DFT results

Within ωB97X-D3(BJ), gaseous TiCl3(NMe2)⁻ (doublet, anion of: trichloro(dimethylamido)titanium) is found to have a zero-point energy of 2.311 eV. gaseous WO2⁺ (doublet, cation of: tungsten dioxide) was studied in ωB97X-D3(BJ), where its zero-point energy equals 0.163 eV. gaseous Mo(PhEt)(CO)2 (name: dicarbonyl(ethylbenzene)molybdenum) was studied in ωB97X-D3(BJ), where its zero-point energy equals 4.805 eV. Within ωB97X-D3(BJ), gaseous RuHCl3⁺ (doublet, rearranged, cation of: trichlorohydridoruthenium) (remark: a ground state's spin is unsure) is found to have a zero-point energy of 0.329 eV, a lowest harmonic wavenumber of 98 cm-1 and a highest harmonic wavenumber of 2844 cm-1. Within ωB97X-D3(BJ), gaseous GaCl2(StBu)⁻ (doublet, anion of: (tert-butanethiolato)dichlorogallium) is found to have a zero-point energy of 3.437 eV. gaseous Ti(NH2)4⁻ (doublet, anion of: tetraamidotitanium) was studied in ωB97X-D3(BJ), where its zero-point energy equals 2.616 eV. Within ωB97X-D3(BJ), gaseous SbOBr⁺ (doublet, cation of: bromooxoantimony) is found to have a zero-point energy of 0.070 eV. Within ωB97X-D3(BJ), gaseous HfCl2(OtBu)⁺ (singlet, cation of: (tert-butoxo)dichlorohafnium) is found to have a zero-point energy of 3.507 eV. gaseous ZnH(NEtMe)⁺ (doublet, cation of: (ethylmethylamido)hydridozinc) was studied in ωB97X-D3(BJ), where its zero-point energy equals 3.137 eV. Within ωB97X-D3(BJ), gaseous HfCl2(OMe)⁺ (singlet, cation of: dichloro(methoxo)hafnium) is found to have a zero-point energy of 1.217 eV, a lowest harmonic wavenumber of 48 cm-1 and a highest harmonic wavenumber of 3195 cm-1. gaseous AlMe2I (name: iododimethylaluminium) was studied in ωB97X-D3(BJ), where its zero-point energy equals 1.970 eV. gaseous TaO(OH)2⁺ (singlet, cation of: dihydroxooxotantalum) was studied in ωB97X-D3(BJ), where its zero-point energy equals 0.817 eV, its lowest harmonic wavenumber equals 182 cm-1 and its highest harmonic wavenumber equals 3866 cm-1.